First-principles data

Formula  System  Functional  Remark  log10 γ (reaction probability per gas-phase collision with the surface, no blocking by the layer, 300 °C)
N2 dissociation (N2* → 2 N*) on Mo(110) with 7.1 preadsorbed NH per nm²  1.12 nm² surface supercell  harmonic transition-state theory on rev-vdW-DF2  this method missed its lab check on clean surfaces' barriers; the layer has a lower arrangement that the search missed; the layer rearranges into a higher form than its reference, and a lower one may exist; the search may have missed a lower arrangement of the layer; any barrier to entering the layer is left out  -0.1
reaction Ru(cymene)(chd)* → Ru(cyclo[C(C(CH3)2)CHCHC(CH3)CHCH])(chd)* + H* on Ru(0001) precovered with 5.0 H per nm²  1.59 nm² cell, chd: 1,3-cyclohexadiene, cymene: p-cymene  harmonic transition-state theory on RPBE//rev-vdW-DF2  the search may have missed a lower arrangement of the layer; any barrier to entering the layer is left out; may be too fast, as any rise to the separated fragments isn't counted  -19.1